clean β-Si₃N₄(0001) slab, surface Si atom (bonded to 3 N, and to N of the adsorbate; 0.4 Å below the adsorbate-free surface's top heavy atom) beside intact adsorbed NF3, coverage 0.67 per nm² | r²SCAN on r²SCAN+rVV10 geometries (remark: the surface is metastable, as it has a lower form; at best metastable, as a reacted form is lower) | Bader charge of Si (ground state): 2.98 e | Bader charge of Si (with the core hole, counting its charge): 2.81 e